DFT results

crystal; case; theory; remark; O 1s core-level binding energy shift relative to the O average in the defect-free film [eV]
a-InGaZnO4 cooled at a rate of 270 × 10¹² K/s; "O atom (of a hydroxyl; neighbours Ga at 1.87 Å (which has 4 O), In at 2.26 Å (6 O); H at 0.983 Å; 0.98 Å from the defect) at interstitial H (charge +1; as a hydroxyl; nearest metals Ga at 2.4 Å, Ga at 2.6 Å, In at 2.7 Å, In at 2.8 Å and Ga at 2.9 Å)"; r2SCAN ΔSCF; "a learned potential made the glass; without the cell's charged background, about 0.2 eV higher per unit of positive charge"; 1.98